With r²SCAN+rVV10, we obtain for ordered Cs0.5K0.5InI4 in R-3, no. 148 an energy of formation of -1.02 eV/atom.
With r²SCAN, we obtain for Cu2Pt8Hf in C2/m, no. 12 a resistivity times mean free path along worst axis of 21.3 ×10⁻¹⁶ Ω m².
With r²SCAN+U shifted to the HSE06 gap, we obtain for WGaCdO5 in C2/c, no. 15 a refractive index at 589 nm (along b) of 2.26, a refractive index at 589 nm (at 50° from a) of 2.31 and a refractive index at 589 nm (at 22° from c) of 2.36.
Calculations on the 197Au Mössbauer spectrum of AuAg4Y in F-43m, no. 216 with r²SCAN yield a quadrupole splitting (Au) of 0.00 mm/s.